Simulation summary

| formula | space group | system | theory | remark | result |
|---|---|---|---|---|---|
| H + Ar system (two neutral atoms in free space) | - | different orbitals for different spins, lowest state found | scalar-relativistic r²SCAN | - | expectation value of S² at a separation of 2 Å 0.75; expectation value of S² at a separation of 2.2 Å 0.75; expectation value of S² at a separation of 2.4 Å 0.75; expectation value of S² at a separation of 2.6 Å 0.75 |
| gaseous SiEt2Cl2 | - | name: dichlorodiethylsilane | r²SCAN-D4//ωB97X-D3(BJ) | not checked against measurements; the ion is at best metastable | vertical photodetachment energy of the anion 2.20 eV |
| magnesium- and silicon-codoped wurtzite Al0.75Sc0.25N, with 4.17% and 4.17% of cation sites occupied, respectively | - | zero pressure, one Al32Sc12Si2Mg2N48 SQS, single-domain state | r²SCAN+rVV10 | - | clamped-ion contribution to the piezoelectric constant e33 -0.49 C m⁻²; internal-strain part of the piezoelectric stress constant e33 2.75 C m⁻²; C33 (clamped-ion) 389 GPa |
| Pca2₁ HfO2 with 12.5% B on cation sites, compensated by vacancies on 3.12% of O sites | - | unstressed, disorder represented by a single Hf28B4O62 quasirandom cell | DFT-LDA | not checked against measurements | ε_∞ (mean) 4.79 |
| Σ3 (11-1)/(-1-15)[1-10] asymmetric tilt grain boundary in fluorite NiSi2 | - | - | r2SCAN meta-GGA | - | largest interstitial void radius, measured to the nearest nucleus 2.33 Å |
| low-density SiO2 glass | - | one Kr atom, single-cell bottleneck in a ring containing 10 silicon and 10 oxygen atoms, center-to-nearest-atom distance 2.87 Å in the pristine glass, closest approach 3.01 Å between Kr and O | r²SCAN on r²SCAN+rVV10 geometries | not checked against measurements; the glass is a bond-switching model | permeation barrier (highest point on the lowest-barrier path through the glass, relative to the free gas) 0.24 eV; diffusion activation energy E_D (maximum along the most favourable pathway through the glass, measured from the most stable site) 0.33 eV |
| bare Ru(0001) | - | surface Ru atom (bonded to 9 Ru, and to 2 O of the adsorbate; 0.1 Å above the adsorbate-free surface's top heavy atom) beside the adsorbed product of the step RuO4 → RuO3* + O*, coverage 0.99 per nm² | r²SCAN ΔSCF on r²SCAN+rVV10 geometries | its lab check passed, but had no case like this; the product may have lower forms | Fermi-referenced Ru 3d5/2 XPS binding energy calibrated to a single measured peak 280.00 eV; Ru 3d5/2 core-level shift with respect to the substrate line 0.01 eV; Ru 3d5/2 BE shift from the substrate line (initial-state part only) 0.12 eV; ΔBE_final(Ru 3d5/2) vs. substrate peak -0.11 eV |
| amorphous 4:2:3 indium-gallium-zinc oxide | - | O atom (bonded to 2 In and 1 Zn at 1.89 to 2.05 Å) (the higher in coupling of 2 such), undefected host, quenched structure no. 3 | r2SCAN meta-GGA | such values missed their lab check; a learned potential made the glass | ¹⁷O QCC (C_Q) 5.65 MHz; EFG tensor asymmetry 0.79 |
| C | Fd-3m | Cl on C's site, charge +1, spin 1, about C2v symmetry, nucleus: C with 4 C at 1.48 to 1.56 Å, 1.48 Å from the atom with the most spin, mean of 2 alike | HSE06 hybrid DFT | - | A_iso(¹³C) -6.86 MHz; dipolar part of the ¹³C hyperfine interaction, (A∥ − A_iso)/2 -0.47 MHz; spin density integrated over the atom's Voronoi cell -0.004 electrons; s-orbital spin population in the atom's PAW sphere -0.003 electrons; net p-electron spin within the atom's projector augmented-wave sphere -0.017 electrons |
| the reaction Al(CH3)3Cl* → Al(CH3)2Cl* + CH3* on Al/Ni-terminated NiAl(110) | - | - | harmonic transition-state theory on rev-vdW-DF2 | this method missed its lab check on barriers | log10(k_f/s⁻¹) at 200 °C 11.1; log10(k_f/s⁻¹) at 300 °C 11.6; log10(k_f/s⁻¹) at 400 °C 11.9; log10(k_rev/s⁻¹) at 300 °C, per site at unit coverages 7.2 |
| a-In-Zn-O (cation ratio In:Zn = 1:3) | - | undefected host, quenched structure no. 2 | LAK ΔSCF on r²SCAN geometries | such values missed their lab check; a learned potential made the glass | change in mean BE(O 1s) − mean BE(In 3d) vs. crystalline In2O3 -0.02 eV; change in mean BE(O 1s) − mean BE(Zn 2p) vs. crystalline ZnO -0.44 eV |
| amorphous 1:2:1 indium-gallium-zinc oxide | - | Ga atom (bonded to 5 O; 2.57 Å from the defect) at interstitial H (charge -1; as a hydroxyl; nearest metals Ga at 2.5 Å, Ga at 2.6 Å, Ga at 2.6 Å, Ga at 2.6 Å and In at 2.6 Å) | r2SCAN meta-GGA | such values missed their lab check; a learned potential made the glass; metals trap two of the electrons, and in HSE06 such forms are almost never as stable as charge +1 | C_Q(⁷¹Ga) -22.6 MHz; EFG tensor asymmetry 0.58 |
| 4H-SiC | P63mc | B on C's site next to F on C's site, 4H polytype, charge +1, spin 1/2, on the quasi-cubic site of C and the quasi-cubic site of C, about C1 symmetry | r²SCAN on HSE06 geometries | this charge is never the stable one | combined contribution of all boron atoms to the net spin magnetisation 0.01 electrons; combined contribution of all carbon atoms to the net spin magnetisation 0.19 electrons; combined contribution of all fluorine atoms to the net spin magnetisation 0.11 electrons; combined contribution of all silicon atoms to the net spin magnetisation 0.68 electrons |
| gas-phase reaction MoOCl4 + cyclo[CH2SiH2CH2SiH2] → MoO(CH2SiH2CH2SiH2Cl)Cl3 | - | second reactant: a molecular model of a carbosilane ring of two Si; surface modeled: a low-k organosilicate | PBE0-D3(BJ)//ωB97X-D3(BJ) | not checked against measurements | Δ_rH(298 K) -105.9 kJ/mol |
| cubic Al3Zr | Pm-3m | paired Al and Zr vacancies | r2SCAN meta-GGA | not checked against measurements; a lower path may exist | activation volume for migration 5.6 Å3; ν_0 (Vineyard) 84 THz; magnitude of the unstable-mode frequency at the saddle point 2.5 THz |
| Ge(001)-2x1:H | - | reaction SiCl2(g) + H* → SiHCl2* (insertion in a surface bond) at a surface Ge atom, in-plane supercell area 2.56 nm² | rev-vdW-DF2//r²SCAN+rVV10 | not checked against measurements | activation energy from the adsorbed state 0.66 eV; apparent activation energy (TS relative to the separated reactants) 0.03 eV; backward reaction barrier 1.89 eV; E_a,overall (largest energy increase from any state to a later one) 0.66 eV |